- tetragonal Ag2InGaTe4 (No. 82): GGA-PBEsol (remark: doubtful: it includes the strain energy of another functional's geometry) mixing energy relative to AgInTe2 and AgGaTe2 in the I-42d structure 1.607 meV atom⁻¹